| formula | space group | system | method | remark | result |
|---|---|---|---|---|---|
| zinc-blende CdTe | F-43m | vacancy of Te next to a vacancy of Te, charge 0, atom: Cd with 1 Cd at 2.75 Å and 2 Te at 2.99 Å, part of the defect | PBEsol ΔSCF on r²SCAN geometries | such values missed their lab check, which had only other elements | Cd 3d binding energy shift with respect to the pristine bulk -0.12 eV |
| InP | - | complex of indium-site cadmium and hydrogen in an interstitial position, charge 0, atom: Cd with 1 H at 2.14 Å and 3 P at 2.48 Å, part of the defect | HSE06 ΔSCF on r²SCAN geometries | such values missed their lab check, which had only other elements; one k-point can split like atoms by about 0.3 eV | ΔEB(Cd 3d) relative to Cd_In (q = -1) 0.87 eV |
| monoclinic HfO₂ | P2₁/c | hafnium-site cadmium, charge 0, atom: Cd with 6 O at 2.14 to 2.42 Å, part of the defect | PBEsol ΔSCF on r²SCAN geometries | such values missed their lab check, which had only other elements | ΔEB(Cd 3d) relative to Cd_Hf (q = -2) 0.67 eV |